Calculations on a Fe-for-Si substitution (Fe<sub>Si</sub>) in β-silicon nitride (isotropic average, defect density 1e20 cm-3, -2 charge state, 4 unpaired spins, electron-phonon scattering not included) with HSE06 (partly with r²SCAN force constants) + T-matrix and Boltzmann transport (remark: the same calculation in r2SCAN missed its lab check on dopants that give free carriers; the defect's scattering is probably a little low; leaves out scattering by the defect's spin or reorientation; may not be converged in the phonon mesh; this method makes the pure crystal's conductivity far too high) yield an added lattice thermal resistivity Δ(1/κ<sub>L</sub>) at 300 K of 9.1 m K/kW.